Calculated properties

Calculations on an O atom (bonded to 2 In and 1 Ga at 1.82 to 2.09 Å) in amorphous In-Ga oxide (In:Ga = 1:1) (defect-free, quenched sample 7) with DFT-r2SCAN (remark: such values missed their lab check; a learned potential made the glass) yield a nuclear quadrupole coupling constant C_Q of ¹⁷O of 4.50 MHz and an EFG asymmetry parameter η of 0.26.
With HISS, we obtain for Mn on Ga's site next to interstitial H in wurtzite GaN (P63mc) (net spin 4 μB at charge +1 and 5 μB at charge 0) (remark: such values missed their lab check) an emission linewidth at 0 K for electron capture by the +1 charge state of 0.51 eV.
Calculations on the reaction W-O + H2 → W-H + H-O of one molecule with one W-O bond in non-crystalline WO3 (at a typical W–O–W linkage of 170°, breaking bond 2.02 Å, target W bonded to 5 O, leaving O to 2 W) with r²SCAN on r²SCAN+rVV10 geometries (remark: the same calculation in r2SCAN+rVV10 missed its lab check on reaction energies; a learned potential made the glass; other bonds change too; its cells are open ones, with large voids; the search is unsure in glasses with a metal; reducing the cations instead may be far more favourable; the attacked bond doesn't fully break) yield an energy of the product minus that of the free molecule plus the empty glass of 0.65 eV.
With BEEF-vdW on rev-vdW-DF2 geometries, we obtain for an ordered monolayer of the carboxylic acid C19H38O2 (R-COOH → RCOO* + ½ H2, R = octadecyl) on bare (001) facet of the β polymorph of Mo2N (5.54 molecules per square nanometre, with 1 in the computational cell) (remark: not checked against measurements; r2SCAN+rVV10's magnetism here may be an artefact; the uncoated surface has a lower, rebuilt form) a monolayer formation energy per molecule from the uncoated substrate and the vapor (negative values favorable) of -2.98 eV.
With ωB97M-V//r²SCAN+rVV10, we obtain for the reaction Al* + 3 F* + CF3COOH(g) → Al vacancy + AlF2(CF3COO)(g) + HF(g) at a top Al atom (originally bonded to 3 F and 3 O) on fluorinated α-Al2O3(0001), with 10.2 F per nm² (in a rebuilt form of the surface, 1.37 nm² cell) (remark: r2SCAN+rVV10 missed its lab check on which materials etch; the surface has many rebuilt forms, and lower ones may exist) an overall reaction energy, normalised to the number of atoms removed of 4.45 eV.
Calculations on Ruddlesden-Popper Sr4Ti3O10 with 1 La for Sr and 1 Na for Sr in 2 formula units (lowest arrangement found, stress-free, space group P1) with r²SCAN+rVV10 (remark: not checked against measurements; the Ruddlesden-Popper cell can't hold tilts that may lower it) yield an effective CN of Sr atoms of 9.9, a maximum deviation of strontium from its ideal crystallographic position of 0.08 Å, a mean La–X distance (X = bonded atom) of 2.665 Å, a min. La bond length of 2.527 Å, an effective CN of La atoms of 10.8 and a maximum deviation of lanthanum from its ideal crystallographic position of 0.07 Å.
Calculations on a Ti atom (in C4H13N2OTi; bonded to O and 2 N, and to 2 O of the surface) of the adsorbed product of the step O-Ti(NMe2)3* + H2O → O-Ti(NMe2)2(OH)* + HNMe2 (earlier: Ti(NMe2)4 binds at O-H and loses NMe2 as HNMe2) on hydroxyl-terminated hexagonal La2O3(0001) with a surface OH density of 10.0 nm⁻² (surface coverage 0.83 nm⁻²) with HSE06 ΔSCF on r²SCAN+rVV10 geometries (remark: its lab check passed, but had no case like this; one of several forms of this termination; the surface is metastable, as it has a lower form; its calibration, in a metal, may not carry over; the product may have lower forms; a little less sure, as it converged slowly; less sure for a transition metal in a compound) yield a Ti 2p3/2 binding energy (referenced to the vacuum level of the adsorbate-free surface, calibrated to one measured line) of 459.95 eV.
With r²SCAN+rVV10, we obtain for the reaction Si-O + H2S → Si-SH + H-O of one molecule with one Si-O bond in non-crystalline Si2N2O (at one 1.63 Å bond picked for a low transition state and for a low product, with the attacked Si bonded to 3 O and 1 N, and the leaving O to 2 Si at an angle of 120° to the bond, with the molecule beside it, before it reacts) (remark: a learned potential made the glass) a q_Bader(attacked Si) of 3.13 e, an AIM charge on the departing oxygen atom of -1.65 e, a Bader effective charge of the S atom originating from the molecule of -0.12 e and a Bader charge on the transferred H atom of 0.06 e.